Computed values

[r2SCAN meta-GGA] CaRh₃GaSi in #187 (remark: metallic, and in good metals electrons carry most of the heat): B/G ratio = 2.06, longitudinal sound velocity = 5.79 km s⁻¹, shear wave velocity = 3.15 km s⁻¹, average sound speed v_avg = 3.51 km s⁻¹, θ_Debye = 409 K, lower limit of lattice thermal conductivity = 1.0 W m⁻¹ K⁻¹